DFT results

Crystal	Case	Method	Remark	Bond dissociation energy at 0 K [eV]
the gas-phase dissociation TiMeCl → TiCl + CH3	-	r²SCAN-D4//ωB97X-D3(BJ)	not checked against measurements	2.56
the gas-phase dissociation AlCl(NH2)2 → AlCl(NH2) + NH2	-	ωB97M-V//ωB97X-D3(BJ)	not checked against measurements	4.66
the gas-phase dissociation ReO2Cl2 → ReOCl2 + O	-	CCSD(T)//ωB97X-D3(BJ)	not checked against measurements; some of this molecule's thresholds have a large triples correction	5.66
the gas-phase dissociation TiF(OH)3 → TiF(OH)2 + OH	-	r²SCAN-D4//ωB97X-D3(BJ)	not checked against measurements	4.70
gas-phase dissociation ZnCl(Me-amd) → ZnCl + Me-amd	Me-amd: N,N'-dimethylacetamidinato	B2GP-PLYP-D3(BJ)//ωB97X-D3(BJ)	not checked against measurements	3.83
the gas-phase dissociation AlF2(NH2) → AlF2 + NH2	-	PBE0-D3(BJ)//ωB97X-D3(BJ)	not checked against measurements	4.40
gas-phase dissociation GaMe(O2CH) → Ga(O2CH) + CH3	-	PBE0-D3(BJ)//ωB97X-D3(BJ)	not checked against measurements	1.08
gas-phase dissociation BMe(OiPr) → BMe + OiPr	-	ωB97M-V//ωB97X-D3(BJ)	not checked against measurements	4.63
the gas-phase dissociation ClO3F → ClO2F + O	-	r²SCAN-D4//ωB97X-D3(BJ)	not checked against measurements	2.33
the gas-phase dissociation (SiMeCl2)2 → CH3SiClSiCl2CH3 + Cl	parent molecule: 1,1,2,2-tetrachloro-1,2-dimethyldisilane	r²SCAN-D4//ωB97X-D3(BJ)	not checked against measurements	4.61
the gas-phase dissociation GaMe2(AsH3) → GaMe2 + AsH3	-	PBE0-D3(BJ)//ωB97X-D3(BJ)	not checked against measurements	0.27
reaction TaF(NH₂)(g) → TaF(g) + NH₂(g)	-	PBE0-D3(BJ)//ωB97X-D3(BJ)	not checked against measurements; a ground state's spin is unsure	4.54
gas-phase dissociation WCp(CO)2(NO) → W(CO)2(NO) + Cp	-	ωB97M-V//ωB97X-D3(BJ)	not checked against measurements	5.85
gas-phase dissociation Ta(NEt2)3 → Ta(NEt2)2 + NEt2	-	ωB97M-V//ωB97X-D3(BJ)	not checked against measurements	3.62
gas-phase dissociation Si(NH2)(NMe2) → Si(NH2) + NMe2	-	PBE0-D3(BJ)//ωB97X-D3(BJ)	not checked against measurements	3.58
the gas-phase dissociation Ti(C5Me5)(OMe) → Ti(OMe) + C5Me5	-	PBE0-D3(BJ)//ωB97X-D3(BJ)	not checked against measurements; a ground state's spin is unsure	4.25
gas-phase dissociation Hf(OMe)2 → Hf(OMe) + OCH3	-	B2GP-PLYP-D3(BJ)//ωB97X-D3(BJ)	not checked against measurements	5.30
gas-phase dissociation InCl2(OMe) → InCl2 + OCH3	-	B2GP-PLYP-D3(BJ)//ωB97X-D3(BJ)	not checked against measurements	2.88
gas-phase dissociation GeMeBr → GeBr + CH3	-	B2GP-PLYP-D3(BJ)//ωB97X-D3(BJ)	not checked against measurements	2.63
gas-phase dissociation Sb(iPr)Cl2 → Sb(iPr)Cl + Cl	-	r²SCAN-D4//ωB97X-D3(BJ)	not checked against measurements	3.48
gas-phase dissociation IrMeF → IrMe + F	-	ωB97M-V//ωB97X-D3(BJ)	not checked against measurements; a ground state's spin is unsure	4.08
gas-phase MoOI₂ fragmenting into MoI₂ and atomic oxygen	-	CCSD(T)//ωB97X-D3(BJ)	not checked against measurements; some of this molecule's thresholds have a large triples correction	6.73
gas-phase dissociation Mg(NH2)(OtBu) → Mg(NH2) + OtBu	-	ωB97M-V//ωB97X-D3(BJ)	not checked against measurements	4.24
gas-phase dissociation GeCl3(OSiMe3) → GeCl3 + OSiMe3	-	PBE0-D3(BJ)//ωB97X-D3(BJ)	not checked against measurements	4.23